Formula & Symmetry & Case & Functional & Phonon thermal conductivity along the a axis [W m⁻¹ K⁻¹] & b-axis lattice thermal conductivity [W m⁻¹ K⁻¹] & κ$_{ph}$ ∥ c [W m⁻¹ K⁻¹] \\
\hline
ordered Mg$_{2}$Ge$_{0.5}$Si$_{0.5}$ & R$\bar{3}$m & temp. 600 K & r2SCAN meta-GGA & 3.5 & 3.5 & 3.2 \\